Simulation summary

Formula & Case & Theory & Remark & Quadrupole coupling C_Q of ⁷¹Ga [MHz] \\
\hline
amorphous In-Ga-Zn-O (In:Ga:Zn = 1:1:2) & Ga atom (bonded to 4 O; 3.69 Å from the defect) at an O vacancy holding one H (charge -1; as H on metal; the missing O was bonded to 1 In, 1 Ga and 2 Zn; nearest metals Zn at 1.9 Å, Zn at 1.9 Å, In at 2.5 Å, Ga at 2.9 Å and In at 3.4 Å) & HSE06 on r²SCAN geometries & such values missed their lab check; a learned potential made the glass; it may ionize in a larger cell; metals trap two of the electrons, and in HSE06 such forms are almost never as stable as charge +1; includes a lasting rearrangement of the glass & 21.7 \\